ωB97M-V/SMD//B3LYP-D4 with no outer waters predicts that [Hf(C3H2O4)(OH)(H2O)5]+ in water (square antiprismatic, singlet, ligand bound by 2 carboxyl O; ligand, in any protonation state: malonate) has an IAO partial charge of Hf of 1.76 e, a malonate group charge from IAO analysis of -1.32 e, a mean IAO partial charge on the H₂O ligands of 0.21 e, an IAO charge on the hydroxide ligand of -0.47 e and a maximum hydrogen IAO charge of 0.444 e.